Calculated properties

DFT (r2SCAN) gives VFeMnO5 [C2/c, #15] a net moment of 0.0 μB per atom. PBEsol+DMFT at 600 K, paramagnetic gives Na3FeO4 [P2/c] (double counting: following, kelvin: 600) a gap of the paramagnet by DMFT of 1.5 eV, a paramagnet's largest lasting local moment along one axis by DMFT of 2.9 μB and a largest instantaneous local moment along one axis by DMFT of 3.20 μB. DFT (r2SCAN) predicts that ScLuB8 [Pmc2_1, #26] has an energy of formation of -0.6 eV per atom. DFT (PBE) predicts that Zr3B4S [P-6m2, #187] has a volume of 12 Å³ per atom. r2SCAN+rVV10 predicts that TlSeO3F [P-1] has a net moment of 0.0 μB per atom. DFT (r2SCAN) gives Pt6NiCo [Fm-3m, #225] an energy of formation of -0.1 eV per atom. r2SCAN+U gives FeLi2O4 [Pmn2_1, #31] a volume of 12 Å³ per atom. DFT (r2SCAN) predicts that AuYGe [Imm2, #44] has a net moment of 0.0 μB per atom.